Simulation summary

When NiPtGe (space group F-43m) (on the lattice of PdPtGe) is calculated with vdW-DF-cx, the average DOS within approximately ±0.2 eV of the Fermi level is 0.658 states/eV per atom, the mean carrier speed at the Fermi energy is 4.642 10⁵ m/s and the maximum local spin moment is 0.000 μB.
We ran OFR2 on CoCuAl2 (space group P4/mmm) and found that its average DOS within approximately ±0.2 eV of the Fermi level is 0.395 states/eV per atom, its mean carrier speed at the Fermi energy is 5.505 10⁵ m/s, its spin polarization around the Fermi energy is -22.93 % and its maximum local spin moment is 0.627 μB.
When Sc3MoSn2N2 (space group P3m1) is calculated with PBEsol, the average DOS within approximately ±0.2 eV of the Fermi level is 0.341 states/eV per atom, the G_Hill is 81.17 GPa, the E_Hill is 202.1 GPa, the elastic constant C11 is 235.1 GPa, the elastic constant C12 is 80.59 GPa and the elastic constant C13 is 76.44 GPa.
When PtCuAl (space group P-3m1) is calculated with rVV10, the average DOS within approximately ±0.2 eV of the Fermi level is 0.311 states/eV per atom.
When PbSi3C3Sn (space group Pm) (+2% biaxial strain in the (001) plane, other dimensions held) is calculated with PBEsol, the average DOS within approximately ±0.2 eV of the Fermi level is 0.281 states/eV per atom, the ΔE vs. the undeformed cell is 9.882 meV per atom and the average in-plane stress (σxx + σyy)/2 (tensile > 0) is 4.727 GPa.
When Ti2InC MAX phase (-1.5% uniaxial strain along [0001]) is calculated with r2SCAN+SOC, the average DOS within approximately ±0.2 eV of the Fermi level is 0.291 states/eV per atom, the ΔE vs. the undeformed cell is 2.718 meV per atom and the uniaxial tensile stress (negative in compression) is -3.876 GPa.
We ran HISS on V6MoRh (space group Cmmm) and found that its average DOS within approximately ±0.2 eV of the Fermi level is 0.549 states/eV per atom.
We ran PBEsol on AgY2Sc (space group P4/mmm) and found that its average DOS within approximately ±0.2 eV of the Fermi level is 1.450 states/eV per atom, its mean carrier speed at the Fermi energy is 2.320 10⁵ m/s, its G_Hill is 23.34 GPa, its E_Hill is 61.57 GPa, its elastic constant C11 is 94.34 GPa and its elastic constant C12 is 27.65 GPa.
We ran HSE06 on ZnV4GaC2 (space group P-6m2) and found that its average DOS within approximately ±0.2 eV of the Fermi level is 0.339 states/eV per atom.
We ran HSE06 on La2Pd2GeAs (space group P-6m2) (at 4 GPa) and found that its average DOS within approximately ±0.2 eV of the Fermi level is 0.477 states/eV per atom.
We ran BEEF-vdW on WZrS2Se2 (space group P3m1) (-0.8% biaxial strain in the (0001) plane) and found that its average DOS within approximately ±0.2 eV of the Fermi level is 0.253 states/eV per atom, its ΔE vs. the undeformed cell is 1.793 meV per atom and its average in-plane stress (σxx + σyy)/2 (tensile > 0) is -1.514 GPa.
When BaAl2As2 (space group R-3m) (on the lattice of BaGa2As2) is calculated with LDA, the average DOS within approximately ±0.2 eV of the Fermi level is 0.104 states/eV per atom.